{"formula": "third intermediate in the aqueous cleavage of the Si-O bond of Si(NH2)3-OSiH3 (a cluster model of silicon oxynitride) by water (helped by H3PO4)", "case": "3 further explicit waters, etchant at 1 mol/L, associative path; at this point: adduct", "xc": "ωB97M-V/SMD//B3LYP-D4", "Wiberg bond index (WBI) for the Si-O bond to the departing group": 0.70, "IAO partial charge of the central Si [e]": 1.80, "q_IAO(leaving O) [e]": -1.01}
{"formula": "dissociation of adsorbed N₂ into 2 adsorbed N atoms on Al/Ir-terminated IrAl(110)", "xc": "optB88-vdW//rev-vdW-DF2", "remark": "not checked against measurements", "energy of reaction with all species adsorbed separately [eV]": 0.58}
{"formula": "aqueous species Au(SO₄)(H₂O)⁻", "case": "linear, singlet, ligand bound by 1 sulfuryl O; ligand, in any protonation state: sulfate", "xc": "ωB97M-V/SMD//B3LYP-D4 with no outer waters", "energy of the highest occupied molecular orbital [eV]": -9.464, "LUMO energy (may be a diffuse state) [eV]": 0.613, "ΔG_solv (implicit solvent) [kJ/mol]": -433.1, "μ about the COM [D]": 25.00}
{"formula": "TiN (100), bare", "case": "inhibitor layer of methoxytrimethylsilane (bound by SiMe3(OMe) → SiC4H11O* + ½ H2), cell footprint 1.78 nm²", "xc": "rev-vdW-DF2//r²SCAN+rVV10", "remark": "r2SCAN+rVV10 missed its lab check on layers' densities and losses; its electronic state is in doubt; this layer may not form", "θ_sat, until sites run out or further molecules gain over 0.5 eV less than the first [molecules per nm²]": 2.2}
{"formula": "hafnium zirconate (HfZrO₄)", "sg": "Pc", "case": "hafnium vacancy, polar orthorhombic phase, Hf and Zr in alternate (001) planes, charge -3, spin 1/2, about C1 symmetry, nucleus: Zr with 7 O at 2.00 to 2.31 Å, 2.14 Å from the atom with the most spin", "xc": "hybrid DFT (HSE06)", "remark": "this charge is never the stable one", "⁹¹Zr nuclear quadrupole coupling constant (NQCC) [MHz]": 22.8, "EFG asymmetry parameter η": 0.70, "net spin within the atom's Voronoi cell [electrons]": -0.010, "net s-electron spin within the atom's projector augmented-wave sphere [electrons]": -0.003, "integrated d spin density inside the atomic PAW sphere [electrons]": -0.008}
{"formula": "gas-phase DEA reaction GeBrI + e⁻ → GeI + Br⁻", "xc": "PBE0-D3(BJ)//ωB97X-D3(BJ)", "remark": "not checked against measurements", "thermochemical onset at 0 K [eV]": 0.13}
{"formula": "the aqueous cleavage of the Si-O bond of SiF3-OSi(OH)3 (a cluster model of SiO2) by H2SO4", "case": "3 further explicit waters, etchant at 1 mol/L, its parts already together, an alternative to the lowest path found, associative path", "xc": "ωB97M-V/C-PCM//B3LYP-D4", "remark": "this method missed its lab check; rough, as a constrained structure stands in for a saddle", "Gibbs free energy of activation ΔG‡ at 25 °C for the greatest climb from the reactants or any previously reached minimum [kJ/mol]": 71.8}
{"formula": "a bilayer of WSSe (Se-W-S from the bottom) on MoSSe (S-Mo-Se from the bottom) in AbA AbA stacking", "case": "sites lettered from the bottom, anions in capitals, strained to a common lattice", "xc": "optB86b-vdW", "remark": "not checked against measurements; sensitive to the choice of valence shells", "relative stacking energy (AbA BcB set to zero) [meV per unit cell]": 64.53, "interlayer gap Δz between the interfacial atomic planes [Å]": 3.806}